Computed values

| formula | space group | functional | V/N [Å³ per atom] |
|---|---|---|---|
| monoclinic magnesium cobalt vanadium oxide MgCo₂V₂O₈ | Pm | r²SCAN+U | 11.8 |
| orthorhombic calcium nickel germanide CaNiGe₂ | Immm | DFT-r2SCAN | 17.9 |
| orthorhombic Mn-Rh-Al compound Mn₃Rh₄Al | Pmmm | DFT-r2SCAN | 13.8 |
| orthorhombic Y-Ta-Ru compound Y₅TaRu₆ | Immm | DFT-r2SCAN | 18.8 |
| ScFeGe | P4/nmm | DFT-r2SCAN | 16.6 |
| orthorhombic scandium hafnium cobalt germanide ScHf₂Co₄Ge₄ | Immm | DFT-r2SCAN | 14.8 |
| tetragonal Ca₂Ni₄Ge₃P | P-4m2 | DFT-r2SCAN | 15.8 |
| Rb3LiU2Te6 | C2/m | r²SCAN+rVV10 | 37.1 |
| Ba3Sn2Bi2 | C2/m | r²SCAN+rVV10 | 39.2 |
| Na2ThPuSe4 | P2/m | r²SCAN+rVV10 | 26.6 |
| tetragonal La-Rh-Zn compound LaRh₂Zn₂ | I4/mmm | DFT-r2SCAN | 18.4 |
| tetragonal La-Au-Zn compound LaAu₂Zn₂ | P4/nmm | DFT-r2SCAN | 20.7 |